We ran ωB97X-D3(BJ) on gaseous W(CO)5(NCMe)⁺ (doublet, cation of: (acetonitrile)pentacarbonyltungsten) and found that its Hirshfeld atomic charge of W is 0.18 e, its lowest carbonyl ligand Hirshfeld charge q(CO) is 0.08 e, its Hirshfeld charge of the most positive CO ligand is 0.10 e, its Hirshfeld charge on the acetonitrile ligand is 0.32 e, its Hirshfeld spin population on the W atom is 0.63 and its lowest net spin Nα − Nβ on one CO ligand (Hirshfeld partitioning) is 0.04.

When gaseous W(CO)5⁺ (doublet, cation of: pentacarbonyltungsten) is calculated with ωB97X-D3(BJ), the Hirshfeld atomic charge of W is 0.36 e, the lowest carbonyl ligand Hirshfeld charge q(CO) is 0.11 e, the Hirshfeld charge of the most positive CO ligand is 0.13 e, the Hirshfeld spin population on the W atom is 0.68, the lowest net spin Nα − Nβ on one CO ligand (Hirshfeld partitioning) is 0.04 and the highest integrated spin density on one carbonyl ligand (Hirshfeld partitioning) is 0.14.

When gaseous WCp⁻ (triplet, anion of: (cyclopentadienyl)tungsten) is calculated with ωB97X-D3(BJ) (remark: a ground state's spin is unsure), the Hirshfeld atomic charge of W is -0.42 e, the charge on the Cp moiety from Hirshfeld population analysis is -0.57 e, the Hirshfeld spin population on the W atom is 1.81 and the Hirshfeld ρ_spin(Cp) is 0.19.

When gaseous WBr6 (name: tungsten hexabromide) is calculated with ωB97X-D3(BJ), the Hirshfeld atomic charge of W is 0.45 e and the Hirshfeld (stockholder) charge of each Br atom is -0.07 e.

We ran ωB97X-D3(BJ) on gaseous WOF2⁺ (doublet, cation of: difluorooxotungsten) and found that its Hirshfeld atomic charge of W is 1.30 e, its Hirshfeld atomic charge of O is -0.14 e, its Hirshfeld (stockholder) charge of each F atom is -0.08 e, its Hirshfeld spin population on the W atom is 0.98, its Hirshfeld spin population on the O atom is -0.01 and its Hirshfeld spin on each F is 0.02.

We ran ωB97X-D3(BJ) on gaseous WF2⁺ (quartet, cation of: tungsten difluoride) and found that its Hirshfeld atomic charge of W is 1.16 e, its Hirshfeld (stockholder) charge of each F atom is -0.08 e, its Hirshfeld spin population on the W atom is 2.98 and its Hirshfeld spin on each F is 0.01.

We ran ωB97X-D3(BJ) on gaseous WSCl3⁻ (triplet, anion of: trichlorosulfidotungsten) and found that its Hirshfeld atomic charge of W is 0.28 e, its Hirshfeld atomic charge of S is -0.41 e, its lowest Hirshfeld partial charge on any Cl atom is -0.30 e, its maximum Cl partial atomic charge (Hirshfeld) is -0.28 e, its Hirshfeld spin population on the W atom is 1.55 and its Hirshfeld spin population on the S atom is 0.09.

We ran ωB97X-D3(BJ) on gaseous WF(NH2)⁺ (quartet, cation of: amidofluorotungsten) and found that its Hirshfeld atomic charge of W is 0.96 e, its Hirshfeld atomic charge of F is -0.12 e, its Hirshfeld charge of the amido ligand is 0.16 e, its Hirshfeld spin population on the W atom is 2.95, its Hirshfeld spin population on the F atom is 0.05 and its Hirshfeld spin density on the amido ligand is 0.00.

When gaseous WF5Cl⁺ (doublet, cation of: chloropentafluorotungsten) is calculated with ωB97X-D3(BJ), the Hirshfeld atomic charge of W is 1.09 e, the lowest Hirshfeld partial charge on any F atom is -0.10 e, the maximum F partial atomic charge (Hirshfeld) is -0.04 e, the Hirshfeld atomic charge of Cl is 0.34 e, the Hirshfeld spin population on the W atom is 0.01 and the Hirshfeld spin on each F is 0.00.

When gaseous WF6(NHMe2)⁺ (doublet, in loosely held pieces, cation of: (dimethylamine)hexafluorotungsten) is calculated with ωB97X-D3(BJ), the Hirshfeld atomic charge of W is 1.02 e, the lowest Hirshfeld partial charge on any F atom is -0.19 e, the maximum F partial atomic charge (Hirshfeld) is -0.13 e, the Hirshfeld spin population on the W atom is 0.00 and the Hirshfeld spin on each F is 0.00.

We ran ωB97X-D3(BJ) on gaseous WO(OMe)2⁻ (doublet, anion of: dimethoxooxotungsten) and found that its Hirshfeld atomic charge of W is 0.17 e, its Hirshfeld charge on the terminal O atom bonded to the central W is -0.47 e, its lowest Hirshfeld group charge among the methoxy ligands is -0.36 e, its max. Hirshfeld charge per OMe ligand is -0.34 e, its Hirshfeld spin population on the W atom is 0.89 and its Hirshfeld Nα − Nβ for the terminal O on the central W is -0.01.

When gaseous WSF⁻ (triplet, anion of: fluorosulfidotungsten) is calculated with ωB97X-D3(BJ) (remark: a ground state's spin is unsure), the Hirshfeld atomic charge of W is -0.16 e, the Hirshfeld atomic charge of S is -0.52 e, the Hirshfeld atomic charge of F is -0.32 e, the Hirshfeld spin population on the W atom is 2.08, the Hirshfeld spin population on the S atom is -0.09 and the Hirshfeld spin population on the F atom is 0.00.